SevenNet-0 (machine-learned potential) predicts that neutral antisite Ir on the Cu sublattice (Ir_Cu) in orthorhombic IrNiCu2Al4 intermetallic (space group Cmm2) (vs. pure elements, 32 atoms/cell) has a defect formation enthalpy ΔHf of -1.24 eV.